Calculated properties

ωB97X-D3(BJ) predicts that gaseous BH3(NCMe)⁻ (doublet, anion of: (acetonitrile)trihydridoboron) has a B-H distance (center to ligand) of 1.232 Å, a B-N distance of 1.561 Å, a smallest H-B-H angle of 109 degrees, a largest H-B-H angle of 110 degrees, a smallest H-B-N angle of 108 degrees and a largest H-B-N angle of 110 degrees.
PBE0-D3(BJ) predicts that gaseous BH2N(C(CH3)(NCH(CH3)2))(CH(CH3)2) has a B-H distance of 1.21 Å, a B-N distance of 1.59 Å, a shortest C-N distance of 1.320 Å, a longest C-N distance of 1.44 Å, a shortest C-C distance of 1.480 Å and a longest C-C distance of 1.52 Å.
PBE0-D3(BJ) predicts that gaseous BH3(NH3) has a B-H distance (centre to ligand) of 1.212 Å, a B-N distance (centre to ligand) of 1.637 Å, an intrinsic atomic orbital charge on the central B of -0.40 e and a Bader charge on the central B of 1.84 e.
ωB97X-D3(BJ) gives the transition state of the gas-phase addition MoO2Cl2 + BH3 → MoH(O)(BH2O)Cl2 (singlet path, step 2 of 2) a B-H distance (bond that the reaction breaks) of 2.22 Å, a B-H Mayer bond order (bond that the reaction breaks) of 0.06, a Mo-H distance (bond that the reaction forms) of 1.69 Å, a Mo-H Mayer bond order (bond that the reaction forms) of 0.88, a B-O distance (bond that the reaction forms) of 1.38 Å and a B-O Mayer bond order (bond that the reaction forms) of 1.06.
PBE0-D3(BJ) predicts that gaseous BH2N(CH3)2 has a B-H distance of 1.20 Å, a B-N distance of 1.38 Å, a C-N distance of 1.45 Å and a C-H distance of 1.09 Å.
ωB97X-D3(BJ) gives gaseous BH2(NHMe) (name: (methylamino)borane) a B-H distance (center to ligand) of 1.198 Å, a B-N distance of 1.388 Å, a H-B-H angle of 122 degrees and a H-B-N angle of 119 degrees.
ωB97X-D3(BJ) predicts that gaseous BH2(tBu) (name: (tert-butyl)borane) has a B-H distance (center to ligand) of 1.203 Å, a B-C distance (center to ligand) of 1.565 Å, a C-B-H angle of 121 degrees and a H-B-H angle of 119 degrees.
ωB97X-D3(BJ) predicts that gaseous BH3(OH2) (name: aquatrihydridoboron) has a B-H distance (center to ligand) of 1.211 Å, a B-O distance of 1.721 Å, a H-B-H angle of 116 degrees, a smallest H-B-O angle of 101 degrees and a largest H-B-O angle of 103 degrees.
ωB97X-D3(BJ) gives gaseous BH(NMe3) (name: hydrido(trimethylamine)boron) (remark: a ground state's spin is unsure) a B-H distance (center to ligand) of 1.236 Å, a B-N distance of 1.658 Å and a H-B-N angle of 99 degrees.
PBE0-D3(BJ) predicts that gaseous BH2(OtBu) has a B-H distance (centre to ligand) of 1.197 Å, a B-O distance (centre to ligand) of 1.338 Å, an intrinsic atomic orbital charge on the central B of 0.14 e and a Bader charge on the central B of 2.05 e.
PBE0-D3(BJ) gives gaseous BH2(iPr) a B-H distance (centre to ligand) of 1.199 Å, a B-C distance (centre to ligand) of 1.546 Å, an intrinsic atomic orbital charge on the central B of 0.05 e and a Bader charge on the central B of 1.92 e.
PBE0-D3(BJ) gives gaseous BH2Br a B-H distance (centre to ligand) of 1.188 Å, a B-Br distance (centre to ligand) of 1.889 Å, an intrinsic atomic orbital charge on the central B of -0.08 e and a Bader charge on the central B of 1.85 e.